* F-covered Si0.5Ge0.5(100) surface (2×1, 1 F on each dimer atom), etch step (*Ge)(*GeF)(*Si)SiF + HF(g) → (*Ge)(*GeF)SiF2 + *SiH (HF breaking the Si-Si back bond), silicon atom with starting bonds of 1.59 Å to fluorine, 2.35 Å to silicon and 2.39 and 2.47 Å to germanium, losing the 2.35 Å bond, 1.22 nm² simulation cell: RPBE//r2SCAN+rVV10 (remark: not checked against measurements; one random arrangement of the alloy) adsorption energy before reaction (negative if bound) -0.12 eV, reaction energy (from the separated reactants to the product) -0.41 eV
* aqueous-phase silicon–oxygen bond scission by HF2⁻ in silicon oxynitride modeled as the Si(NH2)2(OH)-OSiH3 cluster, 3 additional explicit water molecules, 1 M etchant, associative mechanism: ωB97M-V/SMD//B3LYP-D4 (remark: this method missed its lab check) Gibbs energy of the reactant complex relative to the separated reactants (25 °C) 20.1 kJ/mol, Gibbs energy of the first transition state relative to the separated reactants (Si-F forms, 25 °C) 36.5 kJ/mol, Gibbs energy of the first intermediate relative to the separated reactants (adduct, 25 °C) -32.3 kJ/mol, Gibbs energy of the second transition state relative to the separated reactants (Si-O forms, 25 °C) 39.1 kJ/mol, Gibbs energy of the second intermediate relative to the separated reactants (adduct, 25 °C) 24.7 kJ/mol, Gibbs energy of the third transition state relative to the separated reactants (2 H transfers, 25 °C) 29.0 kJ/mol
* wurtzite-type AlN with boron substituted on 12.5% of the cation sites, zero stress, one Al42B6N48 SQS supercell, coherent switching path through the planar layered-hexagonal structure: GGA-PBEsol spontaneous polarization (half the charge switched along c) 140.4 μC/cm²
* fluorinated β-Ga2O3(010), with 2.9 terminal F and 8.7 bridging F per nm², etch step HBr(g) → Br (on 1 Ga) + H (on 1 O) (HBr splitting its H-Br bond, starting over Ga and O), A_cell = 1.37 nm²: r2SCAN+rVV10 (remark: the surface is metastable, as it has a lower form) highest occupied level of the slab (before the step, relative to vacuum) -8.95 eV, lowest unoccupied level of the slab (before the step, relative to vacuum) -5.68 eV, change in the cell's outward dipole (at the transition state, from the surface before the step) 0.11 e Å
* reaction Al(CH3CH(CH2)CH3)2(dmap)* → Al(CH3CH(CH2)CH3)(dmap)* + CH3CH(CH2)CH3* on Al-terminated θ-CuAl2(001), dmap: 1-dimethylamino-2-propoxide: rev-vdW-DF2 Al-C distance in the transition state (breaking bond) 2.34 Å, magnitude of the transition state's imaginary frequency (rigid slab) 479 cm-1, net Bader charge on the adsorbate in the transition state -0.55 e, zero-point correction to the forward barrier -0.02 eV
* amorphous In-Ga-Zn-O (In:Ga:Zn = 3:1:1), O atom (bonded to 3 In and 1 Zn at 1.95 to 2.45 Å), non-defective cell, melt-quench realization 2: r²SCAN (remark: such values missed their lab check; a learned potential made the glass) quadrupole coupling C_Q of ¹⁷O 1.69 MHz, field-gradient asymmetry η 0.60
* baddeleyite (ZrO2), V(Zr), net magnetization 0 μB (q = -2), 1 μB (q = -3), metastable geometry for q = -3: HSE (remark: one charge is never the lowest (negative U); the carrier changes its orbital on the way; one vibration describes it poorly; from an extrapolated curve; such barriers missed their lab check, and real ones can be far lower) Marcus capture barrier (electron capture at charge -2) 0.05 eV
* single W interstitial in the interior of a freestanding, 2% biaxially tensile-strained 2H-WSe2 monolayer: rev-vdW-DF2 most stable charge with Fermi level in mid gap 0.00 e
* H atom elimination from ZrH2F upon gas-phase electron capture to leave the ZrHF⁻ anion: PBE0-D3(BJ)//ωB97X-D3(BJ) (remark: not checked against measurements) thermochemical threshold energy at 0 K 2.26 eV
* CH2CH(ads) → C2H2(ads) + H(ads) on the Pt(111) surface: harmonic transition-state theory on r2SCAN+rVV10//rev-vdW-DF2 (remark: the same calculation in rev-vdW-DF2 missed its lab check on barriers) log10 of the forward rate constant in s⁻¹ (200 °C) 6.8, log10 of the forward rate constant in s⁻¹ (300 °C) 7.9, log10 of the forward rate constant in s⁻¹ (400 °C) 8.7, log10 of the backward rate constant in s⁻¹ (300 °C, per site at unit coverages) 5.2
* alpha-Al2O3, C(Al)–O(i) center, most stable configuration of each charge state: DD-r2SCAN (remark: not checked against measurements) lowest principal value of the elastic dipole (positive if it expands the crystal) (charge +1, Fermi level at the valence band top) 11.2 eV, middle principal value of the elastic dipole (positive if it expands the crystal) (charge +1, Fermi level at the valence band top) 15.7 eV, highest principal value of the elastic dipole (positive if it expands the crystal) (charge +1, Fermi level at the valence band top) 19.9 eV
* α-cristobalite SiO2(101) with 4.9 Q³ silanols/nm², surface O atom (bonded to Si, and to Hf of the adsorbate; 0.4 Å below the adsorbate-free surface's top heavy atom) beside the adsorbed product of the step Hf-O-H* + AlMe3 → Hf-O-AlMe2* + CH4 (earlier: HfCl4 binds at O-H and loses Cl as HCl, then H2O replaces the grafted group's Cl with OH, releasing HCl (three times)), adsorption density 0.61 nm⁻²: HSE06 ΔSCF on r2SCAN+rVV10 geometries (remark: its lab check passed, but had no case like this; the product may have lower forms) core-level O 1s binding energy (from the vacuum level of the adsorbate-free surface, calibrated to one measured line) 537.32 eV, core-level O 1s binding-energy shift (relative to the substrate's own line) -0.64 eV
* the aqueous cleavage of the Si-O bond of Si(OH)2-O in the ring Si(OH)2O(Si(OH)2O) (a cluster model of strained SiO2) by HF with H3O⁺, 3 further explicit waters, etchant at 1 mol/L, its parts already together, associative path: r2SCAN-D4/SMD//B3LYP-D4 (remark: this method missed its lab check; the change with temperature is unreliable) log10 of the Eyring rate per bond in s⁻¹ (80 °C, 1 mol/L of preassociated etchant) 7.0
* clean Ge(001)-2×1, reaction Si2H6(g) → SiH3* + SiH3* (dissociative adsorption; the two halves go to the two atoms of one dimer) at whichever two nearby dimer atoms give the lowest path (bare Ge and bare Ge), 2.56 nm² cell: transition-state theory on rev-vdW-DF2//r2SCAN+rVV10 (remark: r2SCAN+rVV10 missed its lab check on barriers; a lower path may exist) log10 of the rate of crossing the barrier in s⁻¹ (from the gas at 1 Torr, per free site, 300 °C) -2.8, log10 of the rate of crossing the barrier in s⁻¹ (from the gas at 1 Torr, per free site, 400 °C) -2.1, log10 of the rate of crossing the barrier in s⁻¹ (from the gas at 1 Torr, per free site, 500 °C) -1.5, log10 of the rate constant of crossing the barrier in s⁻¹ (from the adsorbed state, 300 °C) 4.6, log10 of the rate constant of crossing the barrier in s⁻¹ (from the adsorbed state, 400 °C) 5.8, log10 of the rate constant of crossing the barrier in s⁻¹ (from the adsorbed state, 500 °C) 6.7
* sinoite (Si2N2O), Cu(Si), charge 0, spin 3/2, about C1 symmetry, nucleus: Cu with 1 O at 1.81 Å and 3 N at 1.87 to 1.89 Å, part of the defect and with the most spin: r2SCAN on HSE06 geometries (remark: transition-metal guests' couplings missed their lab check; the orbital term is left out, and may be large) axial ⁶³Cu hyperfine coupling b (A∥ = a + 2b) 25.2 MHz
* O at the coincidence interface of Mo(110) with Si-terminated 3C-SiC(111), one solute atom per 0.84 nm², matched at 6:5 surface cells, rotated by 19.5°, SiC strained by 2.3% and 0.2%: GGA-PBEsol (remark: the same calculation in r2SCAN missed its lab check; an idealized interface, with no sites tried inside the SiC; includes a transfer of charge that parted faces wouldn't have) Rice-Wang change in the work of separation per solute atom (negative if embrittling) (solute on the SiC fracture surface) -1.81 eV
* gaseous RuCl3, name: ruthenium trichloride: ωB97X-D3(BJ) harmonic wavenumber (mode 1 of 6 in ascending order) 83 cm-1, harmonic wavenumber (mode 2 of 6 in ascending order) 89 cm-1, harmonic wavenumber (mode 3 of 6 in ascending order) 110 cm-1, harmonic wavenumber (mode 4 of 6 in ascending order) 388 cm-1, harmonic wavenumber (mode 5 of 6 in ascending order) 435 cm-1, harmonic wavenumber (mode 6 of 6 in ascending order) 444 cm-1
* a-InGaZnO4 obtained at a quenching rate of 270 K ps⁻¹, O atom (bonded to 1 In, 1 Ga and 1 Zn; 3.34 Å from the defect) at interstitial H (charge +1; as a hydroxyl; nearest metals In at 2.4 Å, In at 2.6 Å, Zn at 2.8 Å, Zn at 2.8 Å and Ga at 2.8 Å): HSE06 on r2SCAN geometries (remark: such values missed their lab check; a learned potential made the glass) quadrupole coupling C_Q of ¹⁷O 5.66 MHz
* the gas-phase dissociative electron attachment e⁻ + Rh(OMe)3 → Rh(OMe)2 + OCH3⁻: r2SCAN-D4//ωB97X-D3(BJ) (remark: not checked against measurements) thermochemical threshold energy at 0 K 0.98 eV
* gaseous Te(iPr)F, name: fluoro(isopropyl)tellurium: ωB97M-V//ωB97X-D3(BJ) (remark: not checked against measurements) vertical ionization energy 8.28 eV, adiabatic ionization energy 8.20 eV, vertical electron affinity 0.19 eV, adiabatic electron affinity 0.99 eV, anion vertical detachment energy 1.89 eV
* Ni3Sn2 (Pnma), r²SCAN meta-GGA geometry, axes labelled c, a, b from longest to shortest: r2SCAN + SOC + Boltzmann transport with a constant mean free path (remark: the same calculation in r2SCAN missed its lab check) apparent carrier density from the size of the mean Hall coefficient at 295 K 4.23 ×10²² cm⁻³, Hall mobility at 295 K per nm of mean free path 1.00 cm²/(V s)
* HfCl3(OH2) + Cl⁻ channel of DEA to gaseous HfCl4(OH2): B2GP-PLYP-D3(BJ)//ωB97X-D3(BJ) (remark: not checked against measurements) thermochemical threshold energy at 0 K 1.68 eV
* As• defect bonded to one each of Al, Ga and In near the Al2O3/In0.5Ga0.5As(001) (As-terminated) interface, 1.0 Å into the In0.5Ga0.5As from interface 2, the lower As-terminated (001) face of In0.5Ga0.5As against Al2O3, total charge 0, reaction: As• + H2 → As-H + H: HISS + transition-state theory with a kT/h prefactor (remark: one path at one site in one model; the dangling bond's spin starts on another atom; the released atom ends up bonded, not free; not checked against measurements) log10 of the zero-point-corrected forward rate per second (at 125 °C) 1.7, log10 of the zero-point-corrected forward rate per second (at 400 °C) 6.5, log10 of the zero-point-corrected reverse rate per second (at 125 °C) 10.6, log10 of the zero-point-corrected reverse rate per second (at 400 °C) 11.8
* the reaction Pt(acac)2(g) + 1/2 Si2H6(g) → PtSi(s) + 2 CH3C(O)CHCCH2(g) + 1/2 H2(g) + 2 H2O(g), acac: acetylacetonate: CCSD(T) with measured sublimation enthalpies and rev-vdW-DF2's formation energy of the solid reaction enthalpy at 298 K -0.01 eV